First-principles data

At the PET-OMat-S (machine-learned potential) level, Hg substituting for Al (6-fold site) in InGaAl2O6 (Cm) (1 in 6) shows a substitution energy E_sub of 7.84 eV.
According to PET-OMat-S (machine-learned potential), GdY (P-6m2, hexagonal) has a volume of 33.0 Å³ per atom.